Simulation summary

## Ta2Fe3Ga (P63/mmc), (10-10) surface, 8.3 Å film
r²SCAN results
calculated band gap: 0.00 eV

## LaYSi2O7 (C2)
r2SCANh results
calculated band gap: 6.18 eV

## RbInP (C2/m)
r2SCAN+rVV10+SOC results
calculated band gap: 0.90 eV

## LaYAgCu (#216), (110) surface plane, film thickness 12.7 Å
GGA-PBEsol results
calculated band gap: 0.00 eV

## In2Ga2PSb3 (#166), (11-20) surface plane, film thickness 9.9 Å
r2SCAN+SOC results
calculated band gap: 0.00 eV

## SbSeCl (#11)
HSE06+D3(BJ) results
calculated band gap: 1.37 eV

## ilmenite cobalt titanate, (0001) surface plane, film thickness 9.2 Å
r²SCAN results
calculated band gap: 0.00 eV
experiment: bulk CoTiO3 (R-3): band gap = 2.25 eV

## RbVBr3 (#194)
HSE results
calculated band gap: 3.25 eV

## BaSr2Pb2Nb4O15 (#156)
HSE results
calculated band gap: 4.20 eV

## Ni8Ga2Sb (#12), (001) surface plane, film thickness 10.9 Å
HSE results
calculated band gap: 0.00 eV

## Sc6Ir5Pt (Cmmm), (010) surface, 13.3 Å film
HSE results
calculated band gap: 0.00 eV

## Sr2MgSb2 (#36), (100) surface plane, film thickness 7.1 Å
HSE results
calculated band gap: 0.76 eV

## Sn3AsTe2 (I4/mmm)
LDA results
calculated band gap: 0.00 eV

## LaAuAgGe2 (#119), (100) surface plane, film thickness 8.7 Å
HSE results
calculated band gap: 0.00 eV

## Ti2Co3Ge (P63/mmc), (10-10) surface, 8.3 Å film
HSE results
calculated band gap: 0.00 eV

## Sc2Cu2In (#127)
HSE results
calculated band gap: 0.00 eV

## La2H5 (#141), (110) surface plane, film thickness 5.8 Å
GGA-PBEsol results
calculated band gap: 0.00 eV

## Nb4Mo2Si3Ge (#38)
SCAN results
calculated band gap: 0.00 eV

## KZrTe2, thin (11-20)-oriented layer, roughly 8 angstroms thick, using the ordered phase's crystallographic axes, outermost potassium atoms replaced by cesium
r²SCAN results
calculated band gap: 0.00 eV

## Sr3ZnIn (Cmcm)
vdW-DF results
calculated band gap: 0.00 eV

## Ag4Cu, thin (001)-oriented layer, film thickness ca. 11 Å, Miller indices {103} in the underlying tetragonal lattice, Zn substitution at the outermost Ag positions
GGA-PBEsol results
calculated band gap: 0.00 eV

## Y2ScGa3O9 (#173)
r²SCAN results
calculated band gap: 3.51 eV

## Ti2CoIr3 (#166)
r2SCAN-L results
calculated band gap: 0.00 eV

## MnGeS4 (C2/m), sheet, 2 layers
HSE results
remark: doubtful
calculated band gap: 0.37 eV

## W3ZrS6Te2 (#44)
HSE06+D3(BJ) results
calculated band gap: 0.00 eV

## TaCr2 (#141)
PBEsol+DMFT results
calculated band gap: 0.00 eV

## SrRuNiSi2 (#119), (100) surface plane, film thickness 6.0 Å
HISS+SOC results
calculated band gap: 0.00 eV

## ruthenium trioxide (#182), (11-20) surface plane, film thickness 9.4 Å
GGA-PBEsol results
calculated band gap: 0.00 eV

## Hf2ZnIn (P4/mmm)
LDA results
calculated band gap: 0.00 eV

## RbGaPH (#156), (11-20) surface plane, film thickness 7.9 Å
HSE results
calculated band gap: 2.37 eV

## V3C (Pnma), (010) surface, 13.1 Å film
r2SCAN+rVV10 results
calculated band gap: 0.00 eV

## Zn3Se2Te (#9), (010) surface plane, film thickness 6.1 Å
LDA results
calculated band gap: 1.87 eV